Simulation summary

GGA-PBEsol gives intermetallic AuIn₂Sn (I4̄m2, No. 119) (remark: without LO-TO splitting) an ω_max(Γ) of 130 cm-1.
LDA gives RbAu₃Te₂ (rubidium gold telluride) (P3̄m1, No. 164) (remark: doubtful: it relaxed to a cell whose proportions differ from the given one's by over 8%; without LO-TO splitting) an ω_max(Γ) of 215 cm-1.
r²SCAN predicts that Zn₃Cd₃Se₂Te₄ (P3m1, No. 156) has an E_form of -0.58 eV atom⁻¹.
HLE17 gives Mg₃CdHg₂S₆ (magnesium cadmium mercury sulfide) (C2/m, No. 12) (remark: doubtful) a hole effective mass mh* harmonically averaged over directions of 1.245 mₑ.
GGA-PBEsol predicts that LaYGaSi (lanthanum yttrium gallium silicide) (F4̄3m, No. 216) has a lowest optical-branch frequency at the BZ center (negative for an imaginary mode) of 135.1 cm-1.
PET-OMat-S (machine-learned potential) gives Au5Cu (P4/mmm) an E_form of -0.03 eV atom⁻¹.
SCAN predicts that SnGeSi₄ (P3m1, No. 156) has an electronic density of states near the Fermi level (within about 0.4 eV) of 0.070 states/eV per atom.
HSE gives Zr2NbRuN4 (Pmm2) a calculated E_gap of 0.00 eV.
LDA predicts that InB₃AsPSb₂ (P1, No. 1) has a mixing energy relative to InB₃P₂Sb₂ and InB₃As₂Sb₂ in the C2 structure of 0.853 meV/atom.
MACE-MPA-0 (machine-learned potential) predicts that Pb₂ZnSnSe₄ (lead zinc tin selenide) (P2/m, No. 10) has an atomic volume of 26.6 Å^3/atom.
BEEF-vdW predicts that PtNiGe (platinum nickel germanide) (P4/nmm, No. 129) has an atomic volume of 14.2 Å^3/atom.
HISS gives intermetallic TaRu₃Ga₂ (P4/mmm, No. 123) an incompressibility of 258 GPa.